Within GFN1-xTB (tight binding), Al4BAs5 (No. 119) is found to have a volume per atom of 19.8 Å3/atom.

Within hybrid DFT (HSE06), Y3IrAl3SnGe (No. 174) (uniaxial [11-20] strain of -1.5%) is found to have a volume per atom of 20.4 Å3/atom.

Within G0W0+BSE, Na2MgCdF6 (No. 146) is found to have a ground-state direct-exciton binding energy of 1.612 eV, an energy of the first bright exciton of 6.390 eV and a refractive index at λ = 589 nm from the Bethe–Salpeter equation of 1.415.

Within hybrid DFT (HSE06), Ga4AlInN6 (R3) (+1% biaxial strain in the (11-20) plane) is found to have a length of lattice vector a of 5.626 angstrom, a unit-cell parameter c of 15.84 angstrom, a crystal density of 5.840 g/cm³, a mean nearest-neighbour distance of 1.943 angstrom, a d_min(Ga–first shell) of 1.942 angstrom and a d_max from Ga to its first coordination shell of 2.006 angstrom.

Pt7Ge (No. 225) was studied in OFR2, where its formation enthalpy equals -0.12 eV/atom.

Within hybrid DFT (HSE06), Sn2ZrSe5Te (No. 156) (in the Sn2TiSe5Te lattice) is found to have a calculated VBM–CBM gap of 0.00 eV.

Within rSCAN, FeIr2Ge (No. 225) is found to have a density of states within about 0.2 eV of the Fermi energy of 1.010 states/eV per atom, an avg. Fermi velocity vF of 3.038 10⁵ m/s, a spin polarization near the Fermi level of -41.86 % and a maximum local spin moment of 3.190 μB.

C6H5BrN2 (No. 2) (at 1 GPa) was studied in HISS+SOC (remark: doubtful), where its hole conductivity effective mass (directional harmonic mean) equals 4.504 mₑ.

Ca5Au4Mg (No. 123) was studied in OFR2 (remark: doubtful: it includes the strain energy of another functional's geometry), where its formation enthalpy equals -0.61 eV/atom.

SiSb (No. 160) was studied in HSE12, where its calculated VBM–CBM gap equals 0.72 eV.

Within OFR2, Ga3NSb2 (No. 156) is found to have a formation enthalpy of 0.11 eV/atom.

Ba2HfGeO6 (No. 123) was studied in SevenNet-l3i5 (machine-learned potential), where its min. optical phonon freq. at Γ (imag. as negative) equals -183.8 cm^-1.